Simulation summary

Task: estimate the r2SCAN+U result for CoMnBO5 [P63mc].
Answer: net magnetic moment 0.00 μB per atom

Task: estimate the r2SCAN+rVV10 result for Pt3InAs5 [P212121].
Answer: density 10.55 g/cm³, energy above competing phases 133 meV/atom, cohesive energy 4.50 eV/atom and states at Fermi level 0.27 per eV per atom